We ran PBEsol on trigonal Ba2 Cd6 N6 Sr1 (P3̄1m) and found that its enthalpy of mixing ΔH_mix from the P3̄m1 end members SrCd₂N₂ and BaCd₂N₂ is 7.178 meV atom⁻¹.